Simulation summary

TaWMo2S5Se3 (Pm) by PBE+D3(BJ) -> ΔH$_{mix}$ relative to W$_2$Mo$_2$S$_5$Se$_3$ (Pm) and Ta$_2$Mo$_2$S$_5$Se$_3$ (Pm) 4.367 meV atom⁻¹